r2SCAN ΔSCF on r2SCAN+rVV10 geometries run on NiSi(010) (clean surface, Pnma indexing, b = shortest axis), surface Ni atom (bonded to 4 Si, and to 2 C of the adsorbate; 0.1 Å above the adsorbate-free surface's top heavy atom) beside intact adsorbed CoCp2, coverage 0.89 per nm² (remark: its lab check passed, but had no case like this; the thin slab distorts; the surface is metastable, as it has a lower form; partly dissociated, with a bond stretched by over 18%; its calibration, in a metal, may not carry over; a bond of the surface opens) finished: binding energy of the Ni 2p3/2 photoemission line (zero at the Fermi level, calibrated using one measured line) = 852.97 eV
PBEsol ΔSCF on r2SCAN+rVV10 geometries run on bare Ni(111), surface Ni atom (bonded to 9 Ni, and to O of the adsorbate; 0.1 Å above the adsorbate-free surface's top heavy atom; one of 2 alike) beside the adsorbed product of the step MoO2Cl2 → MoO2Cl* + Cl*, coverage 1.20 per nm² (remark: its lab check passed, but had no case like this; its calibration, in a metal, may not carry over; the product may have lower forms; about the mean of a spin-split line) finished: binding energy of the Ni 2p3/2 photoemission line (zero at the Fermi level, calibrated using one measured line) = 852.04 eV